(0001) face of beta-Si3N4 bearing 6.0 NH2 and 6.0 NH species per square nanometre, surface N atom (bonded to 2 H and Si, and to Al of the adsorbate; donating an H bond to N; level with the adsorbate-free surface's top heavy atom) beside intact adsorbed AlEt3, adsorbed at a surface density of 0.67 × 10¹⁴ per cm² | r2SCAN on r2SCAN+rVV10 geometries | N Bader charge (ground state) -1.73 e | q_Bader(N) with the core hole (hole charge included) -1.51 e
AlN (aluminum nitride), C_Al, charge +1, atom: N with 1 C at 1.59 Å and 3 Al at 2.00 Å, 1.6 Å from the defect | r²SCAN | net Bader charge on N in the ground state -1.86 e | Bader charge difference Δq of N (defective minus pristine crystal) 0.54 e